Calculated properties

Compound, Space group, System, Method, Cl binding energy (one added atom) [eV], Volume occupied by a single inserted Cl atom [Å3], Change in total magnetic moment of the cell on adding one Cl atom [μB]
Mg2InSbN4, #31, interstitial Cl atom, r²SCAN, -3.09, 21.5, 1